{"formula": "gas-phase ligand exchange Cu(iPr-amd) + SiH2I2 → CuI + SiH2IN(C(CH3)(NCH(CH3)2))(CH(CH3)2)", "case": "iPr-amd: N,N'-diisopropylacetamidinate", "xc": "ωB97X-D3(BJ)", "Cu-I distance (new bond in the first product) [Å]": 2.37, "Cu-I Mayer bond order (new bond in the first product)": 1.04, "Hirshfeld charge on the Cu in the first product [e]": 0.36, "Si-N distance (new bond in the second product) [Å]": 1.81, "Si-N Mayer bond order (new bond in the second product)": 1.42, "Hirshfeld charge on the Si in the second product [e]": 0.29}